Formula, Symmetry, Functional, Modulus of elasticity in shear [GPa], Elastic modulus (E) [GPa], Poisson ratio, ρ_calc [g/cm^3], Bulk modulus [GPa], Universal anisotropy factor A_U
monoclinic CaGa3Ge, Cm, r²SCAN, 29.0, 74.2, 0.28, 5.16, 53.2, 0.95